Simulation summary

According to r²SCAN+rVV10, a neutral Fe vacancy defect in NaFeAlH$_{6}$ [P312] (72 atoms per supercell) (remark: doubtful: the run may have ended in a false, metastable or unconverged electronic or spin state) has a net spin magnetisation per cell of 2 μB and a largest local magnetic moment (spin contribution) of 0.365 μB.

According to OFR2, a neutral Ta antisite on the Fe site in TiTaFeCo [F$\bar{4}$3m] (32 atoms per supercell) (remark: doubtful) has a net spin magnetisation per cell of 12.36 μB.